Computed values

With hybrid DFT (HSE06), we obtain for a cadmium-for-silicon substitution in zincblende Ge<sub>0.5</sub>Si<sub>0.5</sub> a d<sub>min</sub>(Cd–Ge), q = -2 of 2.49 Å and a displacement of Cd from the lattice site in charge state -2 of 0.01 Å.